Computed values

compound; symmetry; method; E − E(R3m) [meV per atom]
4H-SiC; P63mc; non-SCC DFTB (tight binding); 2.34